Crystal  Symmetry  Case  Theory  Remark  Result  measured
Sc₃HfZr₂Ir₆  Cmmm  -  LDA  -  mean density of states in a window of roughly ±0.4 eV centred on E_F 0.606 states/eV per atom  -
Hf₂Nb₃C₂N₃  C2/m  -  optB88-vdW  -  calculated band-gap energy 0.0 eV  -
MnFe₂Pt₂Ni₅  P4mm  gallium substituting for nickel (site 5 of 5), dopant: Ga, 10%  PBEsol  -  a-axis length 2.629 Å; lattice parameter c 17.41 Å; average distance from the impurity site to the 12 nearest atoms 2.618 Å; change in average atomic volume 1.291 %  -
CaPd₂PAs  I4mm  bismuth substituting for arsenic, on 1 of 9 sublattice sites  r²SCAN  -  mean density of states in a window of roughly ±0.4 eV centred on E_F 0.383 states/eV per atom  -
Ti₆Bi₂P(101̄0) surface  P6̄2m  6.3 Å thin film  r2SCAN+D3(BJ)  -  surface energy 1.6 J m⁻²  -
Ni5Al  Cmmm  Ga substituting for Al, 1 in 6  PBEsol  -  mean density of states in a window of roughly ±0.4 eV centred on E_F 1.230 states/eV per atom; spin polarization P close to the Fermi level -24.79 %; total spin magnetic moment of the cell 7.293 Bohr magnetons; highest spin moment of any atom 0.273 Bohr magnetons  -
bismuth disulfide  C2/m  tellurium substituting for bismuth (site 1 of 2), on 1 of 12 sublattice sites  PET-OMAD-S+D3(BJ) (machine-learned potential)  -  substitutional energy 1.5 eV  -
WNiSi(001) surface  Pnma  6.9 Å thin film  HSE06  -  calculated band-gap energy 0.0 eV  -
HfZrBi  Pnma  -  SevenNet-l3i5 (machine-learned potential)  -  average volume per atom 24 Å3/atom  -
Hf₃Ti₄CN₆  R3m  tin substituting for titanium (site 3 of 4), dopant: Sn, 25%  TM  -  mean density of states in a window of roughly ±0.4 eV centred on E_F 0.291 states/eV per atom  -
Sc₂TiGa₉  P4/mmm  neutral gallium vacancy defect (site 1 of 4), 24-site supercell  HSE06  -  mean density of states in a window of roughly ±0.4 eV centred on E_F 0.294 states/eV per atom  -
In₂Po₅  C2/m  sheet, 2 layers thick  r2SCAN+D3(BJ)  -  ionization potential (IP) 4.7 eV  -
Ti4Co  I4/m  -  MEAM (force field)  doubtful: it relaxed to a cell whose proportions differ from the given one's by over 8%  elastic stiffness constant C44 71.66 GPa; Poisson's ratio ν_H in the Hill approximation 0.349; longitudinal sound velocity v_l (polycrystalline) 5.804 km s⁻¹; transverse acoustic velocity v_T in polycrystalline form 2.795 km s⁻¹; Debye temperature from elastic wave velocities 375.7 K  -
Zr₃TiS₈  -  sheet  r²SCAN  -  ionization potential (IP) 6.7 eV  -
NaSr₂Ta₃O₉  P3̄m1  neutral antisite sodium on the tantalum sublattice (site 2 of 2), pure-element reservoirs, 30-atom supercell  r²SCAN  -  formation energy E_f 0.1 eV  -
cubic BaSnO3  Pm-3m  S substituting for O, 16.7% S  HSE06  -  calculated widest band gap in the vicinity of the Fermi level 1.265 eV; calculated gap between the highest occupied and lowest unoccupied levels 1.265 eV  undoped BaSnO3 (perovskite, Pm-3m): band gap 3.1 eV
NiCuAl(010) surface  Cmcm  11.7 Å thin film  N12  -  WF 4.4 eV  -
La₄CoCl₅  C2/m  -  HSE06  -  calculated widest band gap in the vicinity of the Fermi level 0.579 eV; calculated gap between the highest occupied and lowest unoccupied levels 0.579 eV  -
Ca₅Ge₃  I4/mcm  aluminum substituting for germanium (9-fold site), on 1 of 12 sublattice sites  LDA  -  mean density of states in a window of roughly ±0.4 eV centred on E_F 0.485 states/eV per atom  -
TiTaMo₂Co₁₂  P6̄m2  neutral antisite titanium on the molybdenum sublattice, pure-element reservoirs, 48-atom supercell  r2SCAN+SOC  doubtful: it includes the strain energy of another functional's geometry  formation energy E_f -0.9 eV  -
NpCo₂Si₂  I4/mmm  aluminum substituting for cobalt, dopant: Al, 25%  LDA  not the ground state  mean density of states in a window of roughly ±0.4 eV centred on E_F 1.699 states/eV per atom; spin polarization P close to the Fermi level 60.40 %; total spin magnetic moment of the cell 6.53 Bohr magnetons; highest spin moment of any atom 3.209 Bohr magnetons  -
TiNi₂Te₃  P2₁/m  hafnium substituting for titanium, on 1 of 4 sublattice sites  rVV10  -  substitutional energy -0.1 eV  -
SiO2  I-42d  Ga substituting for Si, 1 in 16  r2SCAN+rVV10  -  total spin magnetic moment of the cell 1 Bohr magnetons; highest spin moment of any atom 0.131 Bohr magnetons  -
Ca₅Ag(110) surface  P4/mmm  10.7 Å thin film  HISS+SOC  -  calculated band-gap energy 0.0 eV  -